## wurtzite mercury sulfide in P6₃mc, no. 186
Stillinger-Weber (force field) results
shear modulus (Hill average): 24.23 GPa
Young's modulus (Hill average): 65.04 GPa
elastic constant C11: 102.8 GPa
elastic constant C12: 54.03 GPa
elastic constant C13: 49.03 GPa
elastic constant C33: 107.8 GPa

## Sb2SO6 in Ccce
SevenNet-l3i5 (machine-learned potential) results
remark: without LO-TO splitting
top optical phonon: 1010 cm-1

## Pb₂Cd₃SeTe₄ in I4mm, no. 107
rSCAN results
density of states within about 0.2 eV of the Fermi level: 0.191 states/eV per atom

## ScNbN₂ (scandium niobium nitride) in P-6m2, no. 187
DFT-HSE06 results
calculated band gap: 0.00 eV

## SbGaO₃ in Cm, no. 8
DFT-r2SCAN results
energy of formation: -1.71 eV/atom

## Y2CoNi4Si3 in P-4m2, +2% uniaxial strain along [100]
DFT-r2SCAN results
lattice constant c: 9.397 Å
density: 6.219 g/cm³
mean distance to the nearest neighbour: 2.449 Å
shortest distance from Y to its first shell of neighbours: 3.034 Å
longest distance from Y to its first shell of neighbours: 3.106 Å
mean transverse strain: -0.520 %

## Cr2Ru3Rh3Zn4 in Pmmm
MACE-MPA-0 (machine-learned potential) results
volume: 13.6 Å³/atom

## ordered CaMg₀.₅Hg₀.₅As₂ in I-4m2, no. 119
mBEEF results
remark: doubtful: it includes the strain energy of another functional's geometry
energy of formation: -0.71 eV/atom